Computed values

Within DFT-PBEsol, a Hᵢ⁰ center in Sr₂CoO₂Cl₂ in I4/mmm (35-atom host supercell, chemical potentials taken from the elemental phases) is found to have a formation energy of 0.80 eV. An Au(Zn)⁰ center in Pd₂AuZn in P4/mmm (32-atom host supercell, chemical potentials taken from the elemental phases) was studied in DFT (r2SCAN), where its formation energy equals 1.28 eV. Within DFT (LDA), a Sb(Bi)⁰ center (site 1 of 3) in Bi₅Sb₇ in Cm (Bi-rich limit, 36-atom supercell) is found to have a formation energy of 0.00 eV. A V(Bi)⁰ center in Ti₄CoBi₂ in C2/c (28-atom host supercell, chemical potentials taken from the elemental phases) was studied in hybrid DFT (HSE06) (remark: doubtful: it includes the strain energy of another functional's geometry), where its formation energy equals 3.23 eV. Within DFT (r2SCAN), a V(Al)⁰ center (site 3 of 3) in Al₃GaN₄ in P3m1 (32-atom host supercell, chemical potentials taken from the elemental phases) is found to have a formation energy of 9.22 eV. A V(Au)⁰ center (10-fold site) in MgAu₅As in P4/mmm (28-atom host supercell, chemical potentials taken from the elemental phases) was studied in mBEEF (remark: doubtful: it includes the strain energy of another functional's geometry), where its formation energy equals 0.52 eV. Within DFT (r2SCAN), a Tiᵢ⁰ center in BaTiAs₂O₈ in P3̄ (36-atom host supercell, chemical potentials taken from the elemental phases) (remark: doubtful) is found to have a formation energy of -2.49 eV. A V(Mg)⁰ center in MgZn₃Se₃Te in Amm2 (32-atom host supercell, chemical potentials taken from the elemental phases) was studied in DFT-PBEsol, where its formation energy equals 4.21 eV. Within DFT-PBEsol, a V(Pb)⁰ center (site 1 of 3) in Pb₃Zr₂TiO₉ in P3m1 (30-atom host supercell, chemical potentials taken from the elemental phases) is found to have a formation energy of 4.86 eV. A V(C)⁰ center (site 2 of 3) in GeSi₅C₅Sn in P2 (24-atom host supercell, chemical potentials taken from the elemental phases) was studied in hybrid DFT (HSE06) (remark: doubtful: it includes the strain energy of another functional's geometry), where its formation energy equals 1.59 eV. A V(Mg)⁰ center (next to 4 Au, 6 Mg and 4 Zn) in Mg₃Au₂Zn in P4/mmm (24-atom host supercell, chemical potentials taken from the elemental phases) was studied in r2SCAN+SOC (remark: doubtful: it includes the strain energy of another functional's geometry), where its formation energy equals 1.17 eV. Within r2SCAN+rVV10, a neutral In vacancy (next to 4 As) in In4Ga2PAs5 in C2 (36-atom cell, from the pure elements) is found to have a formation energy of 3.56 eV. A neutral Y-on-Cu antisite in YPt2Cu in P4/mmm (32-atom cell, from the pure elements) was studied in hybrid DFT (HSE06) (remark: doubtful: it includes the strain energy of another functional's geometry), where its formation energy equals 0.33 eV. Within BEEF-vdW, a V(Au)⁰ center (12-fold site) in Au₇AgSn₂Sb₂ in C2/m (24-atom host supercell, chemical potentials taken from the elemental phases) (remark: doubtful: it includes the strain energy of another functional's geometry) is found to have a formation energy of 0.35 eV. A neutral S vacancy (site 1 of 4) in Zn3S2Se in Pm (24-atom cell, from the pure elements) was studied in DFT-PBEsol, where its formation energy equals 3.82 eV. A Nᵢ⁰ center in Sr₂MgZn₄Si₃ in P4̄m2 (30-atom host supercell, chemical potentials taken from the elemental phases) was studied in hybrid DFT (HSE06) (remark: doubtful: it includes the strain energy of another functional's geometry), where its formation energy equals 0.32 eV.